{"compound": "OOH adsorbed on Rh(111) precovered with 3.0 PF3 per nm²", "system": "1.01 nm² cell", "method": "rev-vdW-DF2", "remark": "an adsorbed state may be short-lived", "minimum bond length from adsorbed-species oxygen to surface rhodium [Å]": 2.06, "O–O bond length in the adsorbate [Å]": 1.58, "adsorbate O–H bond length [Å]": 0.98}